Within B3LYP-D4/C-PCM, the first transition state in the aqueous cleavage of the Si-Si bond of Si(OH)3-SiH3 (a cluster model of silicon) by water (helped by F⁻) (3 further explicit waters, etchant at 1 mol/L, associative path; at this point: Si-O forms) is found to have a distance between the central Si and the leaving Si of 2.339 Å, an imag. freq. (abs. value) of 87 cm^-1, a Si···O distance for the bond being formed of 2.271 Å and an attack angle relative to the bond to the leaving group of 82 degrees. gaseous Si(SiCl3)Cl (name: chloro(trichlorosilyl)silicon) was studied in ωB97X-D3(BJ), where its Si-Si internuclear distance equals 2.381 Å, its central atom–ligand distance d(Si–Cl) equals 2.068 Å and its Cl-Si-Si angle (at the central atom) equals 93 degrees. Within B3LYP-D4/C-PCM, the first intermediate in the aqueous cleavage of the Si-Si bond of Si(SiH3)F2-SiH3 (a cluster model of silicon) by HF (6 further explicit waters, etchant at 1 mol/L, associative path; at this point: adduct) is found to have a distance between the central Si and the leaving Si of 2.352 Å. the second transition state in the aqueous cleavage of the Si-Si bond of Si(SiH3)F2-SiH3 (a cluster model of silicon) by HO2⁻ (keeping its O-O bond) (3 further explicit waters, etchant at 1 mol/L, associative path; at this point: Si-O forms, Si-Si breaks and H transfer) was studied in B3LYP-D4/C-PCM, where its distance between the central Si and the leaving Si equals 3.433 Å, its imag. freq. (abs. value) equals 631 cm^-1, its Si···O distance for the bond being formed equals 2.668 Å and its attack angle relative to the bond to the leaving group equals 59 degrees. the second intermediate in the aqueous cleavage of the Si-Si bond of Si(OH)2-Si on an edge of a ten-atom cage cut from silicon and capped with H, as on a (100) face (a cluster model of silicon) by HF2⁻ (3 further explicit waters, etchant at 1 mol/L, associative path; at this point: with the bond broken and a new group on the center) was studied in B3LYP-D4/C-PCM, where its distance between the central Si and the leaving Si equals 4.164 Å, its length of the new Si-F bond equals 1.626 Å and its angle subtended at the central atom by the added group and the leaving group equals 143 degrees. Within B3LYP-D4/C-PCM, the second transition state in the aqueous cleavage of the Si-Si bond of SiH2(OH)-SiF3 (a cluster model of silicon) by F⁻ (3 further explicit waters, etchant at 1 mol/L, associative path; at this point: Si-Si breaks) is found to have a distance between the central Si and the leaving Si of 3.044 Å and an imag. freq. (abs. value) of 41 cm^-1. the transition state in the aqueous cleavage of the Si-Si bond of SiH3-SiH3 (a cluster model of silicon) by HF with acetic acid (3 further explicit waters, etchant at 1 mol/L, its parts already together, direct path with no adduct; at this point: Si-F forms, Si-Si breaks and 4 H transfers) was studied in B3LYP-D4/C-PCM, where its distance between the central Si and the leaving Si equals 3.306 Å, its imag. freq. (abs. value) equals 198 cm^-1, its Si···F distance for the bond being formed equals 1.666 Å and its attack angle relative to the bond to the leaving group equals 166 degrees. Within B3LYP-D4/C-PCM, the first transition state in the aqueous cleavage of the Si-Si bond of SiH2(OH)-Si(GeH3)3 (a cluster model of SiGe) by OH⁻ (3 further explicit waters, etchant at 1 mol/L, associative path; at this point: Si-O forms) is found to have a distance between the central Si and the leaving Si of 2.343 Å, an imag. freq. (abs. value) of 92 cm^-1, a Si···O distance for the bond being formed of 2.545 Å and an attack angle relative to the bond to the leaving group of 80 degrees. the first transition state in the aqueous oxidation of the Si-Si bond of SiH2(OH)-Si(SiH3)2GeH3 (a cluster model of SiGe) by H2O2 (3 further explicit waters, etchant at 1 mol/L, multistep oxidation; at this point: Si-O forms and H transfer) was studied in B3LYP-D4/C-PCM, where its distance between the central Si and the leaving Si equals 2.363 Å, its imag. freq. (abs. value) equals 388 cm^-1, its Si···O distance for the bond being formed equals 1.993 Å and its attack angle relative to the bond to the leaving group equals 86 degrees. Within B3LYP-D4/C-PCM, the first intermediate in the aqueous cleavage of the Si-Si bond of SiH2(OH)-Si(OH)3 (a cluster model of silicon) by OH⁻ (3 further explicit waters, etchant at 1 mol/L, associative path; at this point: adduct) is found to have a distance between the central Si and the leaving Si of 2.368 Å. Within B3LYP-D4/C-PCM, the second transition state in the aqueous cleavage of the Si-Si bond of SiH-Si at a corner of a ten-atom cage cut from silicon and capped with H, as on a (111) face (a cluster model of silicon) by water (3 further explicit waters, in pure water, associative path; at this point: Si-Si breaks) is found to have a distance between the central Si and the leaving Si of 2.669 Å and an imag. freq. (abs. value) of 111 cm^-1. the first intermediate in the aqueous cleavage of the Si-Si bond of Si(OSiH3)2(SiH3)-SiH3 (a cluster model of silicon under its native oxide) by HF2⁻ (3 further explicit waters, etchant at 1 mol/L, associative path; at this point: adduct) was studied in B3LYP-D4/C-PCM, where its distance between the central Si and the leaving Si equals 2.360 Å, its length of the new Si-F bond equals 1.857 Å and its angle subtended at the central atom by the added group and the leaving group equals 88 degrees.